Q: What does HSE06@PBE give for N2NaNb (R-3m)?
A: The calculated min. direct gap is 2.637 eV.